First-principles data

Crystal	Space group	System	Theory	Energy relative to the unstrained cell [meV/atom]	Mean in-plane stress, positive in tension [GPa]
HgPb3Se2Te2	No. 65	biaxial ε_∥ = -2.4%, (010) plane	SevenNet-l3i5 (machine-learned potential)	14.16	-3.221